orthorhombic lead fluoride, (001) biaxial strain, ε = +2.4% / vdW-DF-cx / computed band gap 4.26 eV; vs experimental value: unstrained PbF2 (phase not stated): band gap 5.8 eV (300 K)
Ti2CoPtSi2 (P21/m), +3.6% uniaxial strain along [100], other dimensions held / PBE / computed band gap 0.00 eV
calcite-type gallium borate (#167) / HSE06 / computed band gap 5.73 eV
Zr3GeO8 (#65) / HSE06@PBE / computed band gap 4.05 eV